Calculated properties

DFT-r2SCAN predicts that Hg3Tl (#221) (DFT-r2SCAN optimised crystal structure) has a G/A (ballistic) across (001) of 0.519 ×10¹⁵ S/m², a G/A (ballistic) across (110) of 0.523 ×10¹⁵ S/m² and a G/A (ballistic) across (111) of 0.532 ×10¹⁵ S/m².